DFT results

According to PBE0-D3(BJ)//ωB97X-D3(BJ), the gas-phase ion-pair formation e⁻ + Rh(iPr-amd) → Rh⁻ + iPr-amd⁺ (rearranged) + e⁻ (iPr-amd: N,N'-diisopropylacetamidinato) (remark: not checked against measurements; a ground state's spin is unsure; an atom's spin-orbit lowering may be too small) has a thermochemical threshold Eth(0 K) of 7.56 eV.

According to r2SCAN-D4//ωB97X-D3(BJ), the gas-phase ion-pair formation e⁻ + CuCp(OH) → Cu(OH)⁻ + Cp⁺ + e⁻ (remark: not checked against measurements; the double hybrid and the other functionals disagree) has a thermochemical threshold Eth(0 K) of 9.51 eV.

At the ωB97M-V//ωB97X-D3(BJ) level, the EI fragmentation InF(NH2) + e⁻ → [NH2]⁺ + InF + 2e⁻ (gas phase) (remark: not checked against measurements) shows a thermochemical threshold Eth(0 K) of 11.93 eV.

At the r2SCAN-D4//ωB97X-D3(BJ) level, the reaction GeH(OH)(g) + e⁻ → Ge(OH)⁺(g) + H(g) + 2e⁻ (remark: not checked against measurements) shows a thermochemical threshold Eth(0 K) of 9.77 eV.

According to CCSD(T)//ωB97X-D3(BJ), the gas-phase dissociative ionization e⁻ + SnMeBr → SnMe⁺ + Br + 2 e⁻ (remark: not checked against measurements) has a thermochemical threshold Eth(0 K) of 10.19 eV.

According to B2GP-PLYP-D3(BJ)//ωB97X-D3(BJ), the reaction GeCl4(NH3)(g) + e⁻ → GeCl4⁺(g) + NH3(g) + 2e⁻ (remark: not checked against measurements) has a thermochemical threshold Eth(0 K) of 11.45 eV.

According to PBE0-D3(BJ)//ωB97X-D3(BJ), the gas-phase dissociative electron attachment e⁻ + GaF3(SMe2) → GaF2(SMe2) + F⁻ (remark: not checked against measurements) has a thermochemical threshold Eth(0 K) of 2.13 eV.

At the B2GP-PLYP-D3(BJ)//ωB97X-D3(BJ) level, the gas-phase dissociative ionization e⁻ + NCl → N⁺ + Cl + 2 e⁻ (remark: not checked against measurements) shows a thermochemical threshold Eth(0 K) of 17.15 eV.

According to B2GP-PLYP-D3(BJ)//ωB97X-D3(BJ), the gas-phase dissociative electron attachment e⁻ + RuF2(NH2) → RuF(NH2)⁻ + F (remark: not checked against measurements; a ground state's spin is unsure) has a thermochemical threshold Eth(0 K) of 2.31 eV.

At the r2SCAN-D4//ωB97X-D3(BJ) level, the gas-phase dissociative electron attachment e⁻ + iPr → CMe2⁻ + H (parent molecule: isopropyl radical) (remark: not checked against measurements) shows a thermochemical threshold Eth(0 K) of 4.08 eV.

At the PBE0-D3(BJ)//ωB97X-D3(BJ) level, the gas-phase dissociative ionization e⁻ + Zr(iPr)Cl3 → Zr(iPr)Cl2 + Cl⁺ + 2 e⁻ (remark: not checked against measurements) shows a thermochemical threshold Eth(0 K) of 17.99 eV.

At the PBE0-D3(BJ)//ωB97X-D3(BJ) level, dissociative electron ionisation of an isolated IO2 molecule giving neutral IO, O⁺ and 2 outgoing electrons (remark: not checked against measurements) shows a thermochemical threshold Eth(0 K) of 16.16 eV.

According to r2SCAN-D4//ωB97X-D3(BJ), the gas-phase dissociative ionization e⁻ + Zn(OH)(iPr-amd) → Zn(iPr-amd) + OH⁺ + 2 e⁻ (iPr-amd: N,N'-diisopropylacetamidinato) (remark: not checked against measurements) has a thermochemical threshold Eth(0 K) of 17.14 eV.

According to ωB97M-V//ωB97X-D3(BJ), gas-phase formation of a rearranged NSi2H6⁺ ion via e⁻ + InCl2(NSi2H6) → InCl2 + NSi2H6⁺ + 2e⁻ (remark: not checked against measurements) has a thermochemical threshold Eth(0 K) of 8.96 eV.

According to PBE0-D3(BJ)//ωB97X-D3(BJ), the gas-phase ion-pair formation e⁻ + Ge(CH2tBu)Cl3 → Ge(CH2tBu)Cl2⁺ + Cl⁻ + e⁻ (remark: not checked against measurements) has a thermochemical threshold Eth(0 K) of 7.64 eV.

According to r2SCAN-D4//ωB97X-D3(BJ), the gas-phase dissociative ionization e⁻ + IrCp(PF3) → IrCp⁺ + PF3 + 2 e⁻ (remark: not checked against measurements; a ground state's spin is unsure) has a thermochemical threshold Eth(0 K) of 9.67 eV.